crystal  case  method  remark  result
amorphous In-Ga-Zn oxide (In:Ga:Zn = 2:1:3)  In atom (neighbours O at 2.09, 2.20, 2.24, 2.27 and 2.31 Å; nearest metal Zn at 2.96 Å; 1.83 Å from the defect) at an O vacancy with one H 2.1 Å away (charge 0; as H on metal; the missing O was bonded to 2 In, 1 Ga and 1 Zn; the metals nearest to the vacant site are In at 1.7 Å, In at 1.8 Å, Ga at 2.5 Å, Zn at 2.6 Å and Zn at 3.2 Å)  HSE06 on r²SCAN geometries  not checked against measurements; a learned potential made the glass; this method's Ga and In couplings were 30 to 70% too small in two measured radicals; the isotropic part lacks core polarization; this form is never the stable one in HSE06  isotropic hyperfine constant A_iso of ¹¹⁵In 1534 MHz; principal hyperfine parameter Aii of ¹¹⁵In (smallest in magnitude) 1466 MHz; ¹¹⁵In hyperfine coupling tensor principal component (intermediate in magnitude) 1470 MHz; principal value of A(¹¹⁵In) with the largest magnitude 1666 MHz
zinc-blende GaAs  tantalum interstitial (Ta_i), charge +2, spin 3/2, about Td symmetry, nucleus: Ta with 4 Ga at 2.67 to 2.68 Å and 6 As at 2.84 Å, part of the defect and with the most spin  r²SCAN on HSE06 geometries  -  spin density integrated over the atom's Voronoi cell 1.782 electrons
elementary step AlH(CH3)2* → Al(CH3)2* + H* on RuAl(100) (Al termination) with CH3 pre-adsorbed at 6.5 per nm²  cell cross-section 1.07 nm^2  rev-vdW-DF2  this method missed its lab check on clean surfaces' barriers; the barrier may be too high, as the path starts above the reactants' lowest state; the layer rearranges into a higher form than its reference, and a lower one may exist  transition-state energy relative to the adsorbed reactant 1.51 eV; apparent activation energy relative to the gas-phase reactant 0.29 eV; transition-state energy relative to that on the clean surface, both referenced to the gas phase 1.20 eV
amorphous In-Zn-O with In:Zn = 2:1  O atom (bonded to 2 In and 2 Zn; 3.17 Å from the defect) at an O vacancy holding two H (charge 0; as two H on metals; the missing O was bonded to 4 In; nearest metals In at 1.7 Å, In at 2.4 Å, In at 2.4 Å, In at 2.8 Å and Zn at 3.7 Å)  DFT-r2SCAN  not checked against measurements; a learned potential made the glass; includes a lasting rearrangement of the glass; with the core hole its sign may differ  O 1s binding energy shift in the initial-state approximation, relative to the O mean in the pristine film 0.52 eV; initial-state contribution to the O 1s binding energy shift, referenced to the same atom with no defect present 0.38 eV